First-principles data

Crystal  Space group  Functional  Remark  Formation energy referenced to the P21/m phases of CaIn2O4 and MgIn2O4 [meV/atom]
In4MgCaO8  Pm  r2SCAN  doubtful: the cell and its end members may not have kept one structure  46.08